DFT results

With r²SCAN, we obtain for LiRhAl2 (space group Fm-3m) a mass density of 5.05 g/cm3, a cohesive energy of 4.29 eV atom⁻¹ and a density of states at the Fermi energy of 0.349 per eV per atom.
With rev-vdW-DF2, we obtain for GaSbS3 (space group Cmc21) a formation energy from the elements of -0.47 eV atom⁻¹.
With OFR2, we obtain for MnRuAl2 (space group Fm-3m) a formation energy from the elements of -0.48 eV atom⁻¹.
Calculations on the (010) facet of barium actinium nickel sulfide (BaAc4NiS4) (space group Cmcm) (no spin) with GGA-PBEsol yield a γ_surf of 0.33 J/m^2.
With r2SCAN+rVV10, we obtain for Hg2CdS3 (space group Cc) a total magnetic moment per atom of 0.00 μB per atom.
Calculations on the (110) facet of Ba2O(O2) (space group Pbcn) with r²SCAN yield a γ_surf of 0.49 J/m^2.
With r²SCAN, we obtain for Cd3W4Se8Cl6 (space group P312) a mass density of 6.08 g/cm3, a ΔE vs. competing phases of 6 meV atom⁻¹ and a cohesive energy of 3.94 eV atom⁻¹.
With r2SCAN+U, we obtain for lanthanum zinc oxide (La14Zn10O31) (space group Pm) a theoretical Eg^dir of 1.42 eV.
With r²SCAN, we obtain for actinium hafnium oxide (Ac2HfO5) (space group Pnma) an atomic volume of 16.8 Å³/atom.
With r²SCAN, we obtain for hafnium rhodium boride (Hf7Rh2B11) (space group Pmmm) an atomic volume of 11.1 Å³/atom.
With r²SCAN, we obtain for the (01-1) TiV47Ga15BC16 surface (space group P1) a γ_surf of 2.52 J/m^2.
With r²SCAN, we obtain for the Li-Cu-Al compound LiCu2Al (space group Fm-3m) a modulus of rigidity of 49.5 GPa and a Young's modulus (Y) of 127 GPa.
Calculations on Ni4Zn3Ga (space group I4/mmm) with GGA-PBEsol yield a compression modulus of 175 GPa.
With r²SCAN, we obtain for the (211) pyrochlore Mn2Sc2O7 surface a valence band maximum below the vacuum level of 5.78 eV.
With a learned potential, in random cells that it relaxed and DFT didn't, we obtain for silver tantalum molybdenum sulfide (AgTaMoS4) (space group Cmcm) (pair: Mo Ta) a MLIP ordering energy (MLIP-relaxed cells, no DFT relaxation) of 12 meV atom⁻¹.
Calculations on MgZnS2 (space group R3m) with HSE yield a theoretical band-gap energy of 3.58 eV.
With r²SCAN, we obtain for LuBiSc2(BO3)4 (space group P1) a compression modulus of 123 GPa.
Calculations on calcium tungsten oxide (CaWO4) (space group I41/a) with r2SCANh yield a formation energy from the elements of -2.85 eV atom⁻¹. Experiment gives it a formation enthalpy of -1645.2 kJ/mol (single crystal, 298 K).
Calculations on the (110) surface of YSeF (space group Cmcm) with r²SCAN yield a γ_surf of 0.54 J/m^2.
With GGA-PBEsol, we obtain for iridium aluminum silicide (Ir13Al12Si16) (space group Pm-3m) a total magnetic moment per atom of 0.00 μB per atom.
With r2SCAN+U, we obtain for holmium manganese oxide (Ho2Mn2O7) (space group P21) an atomic volume of 10.9 Å³/atom.
With r²SCAN, we obtain for NaTi3ReRu2AlBi (space group I-4m2) (remark: with spin-orbit coupling) a ΔE vs. competing phases of 72 meV atom⁻¹.
With G₀W₀@r2SCAN (with r2SCAN's spin-orbit coupling added), we obtain for Rb4Hf4SnO12 (space group P-3m1) a theoretical smallest direct gap from G0W0 with spin-orbit coupling of 5.91 eV and a lowest direct bandgap relative to the fundamental bandgap (one-shot GW with spin-orbit interaction) of 0.00 eV.
With HSE, we obtain for AsS3 (space group P4132) a theoretical Eg^dir of 3.38 eV.
With r²SCAN, we obtain for Cu2Ni2VW3O16 (space group P1) (remark: the magnetic order is undecided) a total magnetic moment per atom of 0.04 μB per atom.
With HSE, we obtain for Sc2O2S (space group P63/mmc) a formation energy from the elements of -3.23 eV atom⁻¹. As measured, Sc2O2S (P63/mmc) has a formation enthalpy of -1828 kJ/mol (hexagonal, 298 K).
With r²SCAN, we obtain for CsLi2TaSi4O12 (space group C2) a weighted surface energy of the Wulff shape of 0.57 J/m^2 and a largest {hkl} Wulff area fraction of 64 %.
With r2SCAN+rVV10, we obtain for the (011) Cs12Ag5BiCuV5Te24 surface (space group P1) a γ_surf of 0.23 J/m^2.
Calculations on BiGaWO6 (space group P31c) with DD-r2SCANH with spin-orbit coupling yield a minimum direct energy gap less the fundamental gap with the dielectric-dependent hybrid DD-r²SCANH of 0.10 eV.
Calculations on thallium protactinium oxide (TlPa3O8) (space group P-3m1) with r2SCAN+rVV10 yield a compression modulus of 116 GPa.
Calculations on magnesium telluride (MgTe) (space group Pnma) with HSE yield a theoretical band-gap energy of 2.93 eV. In experiments on MgTe (zincblende, F-43m), the band gap is 3.4 eV (direct, low temperature).
Calculations on WB6O12 (space group R-3) with an optimally tuned hybrid with spin-orbit coupling yield a theoretical band-gap energy of 6.45 eV.